First-principles data

Formula; Method; Shortest distance across [Å]; Interface dipole [eV]
rhombohedral KErS2(0001) covered by AlB2-type YSi2(11-20); r2SCAN+rVV10; 3.39; 1.87
P213 PdGa(110) on R3m GeTe(11-20); r2SCAN+rVV10; 2.45; -0.27
Pnma Co2Si(001) on I4/mmm Cs2HgO2(110); r2SCAN+rVV10; 1.65; 3.10
Fd-3m LiGa(111) on P63/mmc WSe2(0001); r2SCAN+rVV10; 2.54; -0.86
hexagonal CdSe(10-10) covered by bcc Nb(110); r2SCAN+rVV10; 2.63; -0.20
scheelite-type SrZnF4(001) covered by cubic TiIr3(100); r2SCAN+rVV10; 1.89; -0.22
cubic GeTe(100) covered by hcp Er(0001); r2SCAN+rVV10; 2.93; -0.80
rhombohedral CaMgC2O6(10-14) covered by β-W(100); r2SCAN+rVV10; 2.14; 0.89
tetragonal Ca4As2O(101) covered by orthorhombic NiGe(001); r2SCAN+rVV10; 2.47; 2.15
rhombohedral BaNiF6(10-10) covered by hexagonal Pt2Ge(10-10); r2SCAN+rVV10; 1.83; -2.12
trigonal PtS2(0001) covered by hexagonal AuSn(10-11); r2SCAN+rVV10; 2.42; -0.57
Pm-3m CoGa(110) on Pbcm CaNb2O4(100); r2SCAN+rVV10; 2.63; 1.18
cubic Ge(100) covered by tetragonal MoO2(100); r2SCAN+rVV10; 1.86; 1.54
I41/amd Sn(100) on Fm-3m CaF2(111); r2SCAN+rVV10; 2.94; 0.37
cubic Lu2Ti2O7(100) covered by orthorhombic Nb2B3(010); r2SCAN+rVV10; 2.08; -0.84
tetragonal Zr3GeO8(101) covered by tetragonal TiAl3(101); r2SCAN+rVV10; 1.79; 1.83
tetragonal ZnGeAs2(110) covered by bcc Nb(110); r2SCAN+rVV10; 2.52; 0.09
hexagonal MnTe(11-20) covered by rock-salt TbTe(100); r2SCAN+rVV10; 3.15; -0.82
trigonal SrZn2As2(0001) covered by bcc Cr(111); r2SCAN+rVV10; 2.61; -0.19
monoclinic Nb2O5(001) covered by tetragonal HfH2(101); r2SCAN+rVV10; 2.03; -1.26
eulytite-type Bi4Ge3O12(100) covered by cubic LaPb3(100); r2SCAN+rVV10; 2.32; -0.72
hexagonal GaN(11-20) covered by cubic LuMg(110); r2SCAN+rVV10; 2.18; -0.45
hexagonal MnTe(10-10) covered by hexagonal Nb3S4(11-20); r2SCAN+rVV10; 2.43; -0.05
hexagonal WSe2(0001) covered by hexagonal Y5Ge3(0001); r2SCAN+rVV10; 2.91; -1.73